Within transition-state theory on HSE06-D3(BJ)//r²SCAN+rVV10, the reaction O-H* + Ru(tmm)(CO)3 → O-Ru(CO)3(tmm·H)* (Ru(tmm)(CO)3 = tricarbonyl(trimethylenemethane)ruthenium) at a full inhibitor layer of CF3COOH (bound by CF3COOH + OH* → C2O2F3* + H2O; 3.4 per nm²), less one molecule per cell, on amorphous SiO2 with 4.1 OH/nm² (1.45 nm² cell, gas at 10 Pa) (remark: not checked against measurements; from a constrained structure, not a true saddle; one patch of a glass that a learned potential made; the product can fall back, so it assumes a further step that takes 1 s; the slab has a lower form; with estimated vibrations) is found to have a log10(net TOF / s⁻¹) at 150 °C, without competing reactions of -13.4, a log10(net TOF / s⁻¹) at 250 °C, without competing reactions of -13.6 and a log10(net TOF / s⁻¹) at 350 °C, without competing reactions of -13.7.